Task: estimate the HSE06-D3(BJ)//r2SCAN+rVV10 result for the reaction O-H* + BEt3 → O-BEt2* + C2H6 (first ligand exchange) on OH-terminated α-cristobalite SiO2(101) with 4.9 OH nm⁻² as single silanols (1.63 nm² cell).
Answer: lowest unoccupied level of the slab (after the step, with any gaseous product gone, relative to vacuum) -1.25 eV

Q: What does HSE06 on r2SCAN geometries give for a Ga atom (bonded to 5 O; 3.29 Å from the defect) at an O vacancy holding two H (charge 0; as two H on metals; the missing O was bonded to 3 Ga; nearest metals Ga at 1.9 Å, Ga at 1.9 Å, Ga at 2.1 Å, Ga at 3.1 Å and Ga at 3.6 Å) in amorphous InGaO_x (In/Ga = 1/5) (remark: such values missed their lab check; a learned potential made the glass)?
A: The quadrupole coupling C_Q of ⁷¹Ga is 12.3 MHz.

Task: estimate the r2SCAN ΔSCF on r2SCAN+rVV10 geometries result for a surface Ga atom (bonded to 3 As, and to C of the adsorbate; 0.3 Å below the adsorbate-free surface's top heavy atom) beside intact adsorbed AlMe3 on clean GaAs(110) (coverage 0.74 per nm²) (remark: its lab check passed, but had no case like this).
Answer: core-level Ga 2p3/2 binding-energy shift (relative to the substrate's own line) -0.36 eV, initial-state part of the Ga 2p3/2 shift (relative to the substrate's own line) -0.60 eV and final-state (screening) part of the Ga 2p3/2 shift (relative to the substrate's own line) 0.24 eV

Q: What does DD-r2SCAN give for the complex formed by a phosphorus-for-silicon substitution and a phosphorus-for-silicon substitution in β-silicon nitride (net spin 1 μB at charge +1 and 0 μB at charge 0, in a metastable form at charge +1) (remark: it has rearranged away from the named sites; one charge is never the lowest (negative U); such values missed their lab check)?
A: The emission width at 0 K (electron capture at charge +1) is 0.74 eV and the emission width at 0 K (hole capture at charge 0) is 0.62 eV.